DFT results

α-Al$_{2}$O$_{3}$, iridium-on-aluminum substitution (IrAl), charge +1, spin 1/2, about C3 symmetry, nucleus: O with 4 Al at 1.81 to 1.98 Å, 3.82 Å from the atom with the most spin, mean of 3 alike | DD-PBE0 on HSE06 geometries | a$_{iso}$(¹⁷O) -1.44 MHz | anisotropic part b of the ¹⁷O hyperfine interaction (A∥ = a$_{iso}$ + 2b) -0.58 MHz | ¹⁷O quadrupolar coupling constant C$_{Q}$ 2.28 MHz | net unpaired spin inside the atomic Voronoi polyhedron 0.002 electrons
m-HfO$_{2}$, complex of a nitrogen-on-oxygen substitution and lithium at an interstitial site (N$_\text{O}$–Li$_\text{i}$), charge +1, spin 1/2, on the O site with 3 Hf at a mean 2.08 Å, about C1 symmetry, nucleus: O with 3 Hf at 2.05 to 2.14 Å, 2.81 Å from the atom with the most spin | HSE06 (remark: this charge is never the stable one) | a$_{iso}$(¹⁷O) -8.70 MHz | anisotropic part b of the ¹⁷O hyperfine interaction (A∥ = a$_{iso}$ + 2b) -5.36 MHz | ¹⁷O quadrupolar coupling constant C$_{Q}$ 0.72 MHz | electric field gradient asymmetry parameter 0.77 | net unpaired spin inside the atomic Voronoi polyhedron 0.032 electrons | atomic s spin population ρ$_{s}$ (PAW sphere) 0.001 electrons